TM predicts that substitutional Si on the Al site (site 2 of 3) in Al₃InN₂P₂ [P3m1, No. 156] (substituted fraction x = 1/12) has a substitution energy of 1.9 eV.
r2SCAN+D3(BJ)+SOC gives a neutral Sc-on-Ir antisite (site 3 of 3) in Ir₅PtSc₆ [Cmmm, No. 65] (36-atom supercell, referenced to the pure elements) a formation energy E_f of 2.4 eV.